| Formula | Space group | Case | Theory | Remark | Result |
|---|---|---|---|---|---|
| CdSn<sub>3</sub>Te<sub>4</sub> | P4/mmm, tetragonal | tin-site antimony (SbSn) (site 1 of 2), sublattice concentration 1/12 | r2SCAN meta-GGA | - | substitutional energy 0.76 eV |
| CaRh<sub>2</sub>B<sub>2</sub>(010) | Fddd, orthorhombic | t<sub>film</sub> = 9.2 Å | r2SCAN meta-GGA | - | mean NN distance 2.182 Å; geometric slab thickness excluding atomic radii 7.737 Å; smallest interatomic separation 1.944 Å |
| MgIn<sub>2</sub>Ga<sub>9</sub> | P4/mmm, tetragonal | indium-site lead (PbIn), sublattice concentration 1/8 | mBEEF | doubtful: it includes the strain energy of another functional's geometry | substitutional energy 0.01 eV |
| Hf<sub>2</sub>Ta<sub>2</sub>C<sub>3</sub>(001) | C2/m, monoclinic | t<sub>film</sub> = 10.6 Å | HSE06 hybrid DFT | - | DOS within ~0.2 eV of E<sub>F</sub> 0.306 states/eV per atom |
| Sn<sub>2</sub>TiO<sub>4</sub> | P4<sub>2</sub>/mbc, tetragonal | tin-site palladium (PdSn), sublattice concentration 1/8 | DFT (PBEsol) | doubtful | total magnetization of the cell 0.156 μ_B; maximum atom-resolved spin moment 0.044 μ_B |
| ScZrPtPd | - | (110) film, about 9 Å thick, with Ag for the outermost Pd | DFT-LDA | - | DOS within ~0.2 eV of E<sub>F</sub> 0.934 states/eV per atom |
| CaZn4Si3 | P4/mmm | neutral Zn vacancy, 32-atom cell | r2SCAN meta-GGA | - | average outward displacement of the defect's nearest neighbors -0.060 Å; greatest distance moved by any host atom 0.111 Å |
| Ti<sub>4</sub>ZnAl<sub>11</sub> | P4mm, tetragonal | aluminum-site cadmium (CdAl) (site 4 of 7), doped with 4.55% cadmium | TASK | - | DOS within ~0.4 eV of E<sub>F</sub> 0.341 states/eV per atom |
| Ba<sub>2</sub>CuO<sub>2</sub>F<sub>2</sub> | I4/mmm, tetragonal | neutral vacant oxygen site (VO), periodic cell with 35 atoms | r2SCAN meta-GGA | - | average outward displacement of the defect's nearest neighbors -0.036 Å; greatest distance moved by any host atom 0.186 Å |
| V12Ir3Rh | Fm-3 | - | r2SCAN meta-GGA | - | ΔE<sub>f</sub> -0.52 eV/atom |
| purple plague (AuAl2) | Fm-3m | (311) surface, 12.7 Å film | r2SCAN meta-GGA | - | DOS within ~0.2 eV of E<sub>F</sub> 0.420 states/eV per atom |
| BaPtAs2O8 | P-3 | Mo substituting for As, 1 in 6 | r2SCAN meta-GGA | - | total magnetization of the cell 0.999 μ_B; maximum atom-resolved spin moment 0.259 μ_B |
| Y<sub>6</sub>ZnTe<sub>2</sub> | P-62m, hexagonal | neutral antisite zinc on the tellurium sublattice (ZnTe), relative to the pure elements, supercell of 27 atoms | SCAN+rVV10 | doubtful: it includes the strain energy of another functional's geometry | E<sub>form</sub> 2.68 eV |
| Ba<sub>2</sub>MgAg<sub>3</sub>Sn<sub>4</sub> | P-4m2, tetragonal | neutral interstitial nitrogen atom (N<sub>i</sub>), relative to the pure elements, supercell of 30 atoms | HSE06 hybrid DFT | doubtful: it includes the strain energy of another functional's geometry | E<sub>form</sub> 1.21 eV |
| Ga<sub>4</sub>AlP<sub>4</sub>Sb | Cm, monoclinic | gallium-site zinc (ZnGa) (site 4 of 4), sublattice concentration 1/12 | HSE06 hybrid DFT | - | calculated largest gap near E<sub>F</sub> 1.137 eV; calculated HOMO-LUMO energy gap ΔE<sub>HL</sub> 0.000 eV |
| Mg<sub>4</sub>Pt<sub>2</sub>GaGe(11-20) | P-6m2, hexagonal | t<sub>film</sub> = 4.4 Å | SevenNet-0 (machine-learned potential) | - | specific surface energy 0.81 J/m^2 |
| Ag<sub>2</sub>SnSTe<sub>2</sub> | Cmc2<sub>1</sub>, orthorhombic | - | DFT (PBEsol) | without LO-TO splitting | maximum zone-center phonon frequency (no LO-TO splitting) 273 cm^-1 |
| V2CuGa | P21/m | (001) surface, 8.3 Å film | DFT (PBEsol) | - | specific surface energy 1.30 J/m^2 |
| V<sub>2</sub>Al<sub>2</sub>B | Amm2, orthorhombic | - | PET-MAD-S 1.6 (machine-learned potential) | - | ΔE<sub>f</sub> -0.14 eV/atom |
| Ba<sub>3</sub>In<sub>4</sub>Ge<sub>2</sub> | C2/m, monoclinic | neutral native indium interstitial (In<sub>i</sub>), periodic cell with 27 atoms | SOGGA | - | DOS within ~0.4 eV of E<sub>F</sub> 0.440 states/eV per atom |
| InZnVF6 | P312 | (11-20) surface, 10.7 Å film | DFT (PBEsol) | - | ionization potential 4.63 eV |
| PtSbAs | P21/c | (001) surface, 6.3 Å film | HISS | - | DOS within ~0.2 eV of E<sub>F</sub> 0.271 states/eV per atom |
| Rb<sub>2</sub>PdBr<sub>4</sub>Cl<sub>2</sub>(101) | I4/mmm, tetragonal | t<sub>film</sub> = 17.6 Å | HSE06 hybrid DFT | - | calculated lowest direct bandgap 1.892 eV |
| BiAlO<sub>3</sub> | - | (001)-oriented film, thickness: approx. 10 Å, indexing: ordered cell, substitution: Ga for outermost Bi | mBEEF | - | EA 3.47 eV |
| W2Mo | I4/mmm | (001) surface, 9.4 Å film | HSE06 hybrid DFT | doubtful: it includes the strain energy of another functional's geometry | specific surface energy 4.62 J/m^2 |
| VMo<sub>2</sub>TaS<sub>8</sub> | P3m1, trigonal | neutral antisite tantalum on the molybdenum sublattice (Ta<sub>Mo</sub>) (site 2 of 2), periodic cell with 36 atoms | r2SCAN meta-GGA | doubtful | DOS within ~0.4 eV of E<sub>F</sub> 0.320 states/eV per atom; spin polarisation in the vicinity of the Fermi level -9.98 %; total magnetization of the cell 3.045 μ_B |
| CsK<sub>2</sub>I<sub>2</sub>Br | Cmmm, orthorhombic | - | HSEsol | - | highest zone-center phonon frequency of the computed cell 123.0 cm^-1; E<sub>mix</sub> (ref. CsK<sub>2</sub>Br<sub>3</sub> and CsK<sub>2</sub>I<sub>3</sub>, both I4/mmm) 19.07 meV per atom |
| NbFe<sub>3</sub> | Pm-3m, cubic | - | PBEsol+DMFT | - | largest long-lived d-shell local moment in the paramagnetic state 0.753 μ_B; highest instantaneous on-site magnetic moment of the d electrons 1.907 μ_B; mass enhancement factor 2.065 |
| KNa2VO4 | I-42m | (100) surface, 11.5 Å film | HSE03 | - | ionization potential 6.91 eV |
| Ba<sub>5</sub>Pt<sub>2</sub>In | Fmmm, orthorhombic | neutral vacant barium site (VBa) (14-fold site), relative to the pure elements, supercell of 32 atoms | r2SCAN meta-GGA | - | E<sub>form</sub> 0.35 eV |
| NiSiP<sub>2</sub> | P3m1, trigonal | silicon-site antimony (SbSi), sublattice concentration 1/9 | PET-OMAD-S (machine-learned potential) | - | substitutional energy 1.32 eV |
| VNiGa | I4mm | (110) surface, 11.3 Å film | vdW-DF3-opt1 | doubtful: it includes the strain energy of another functional's geometry | specific surface energy 2.06 J/m^2 |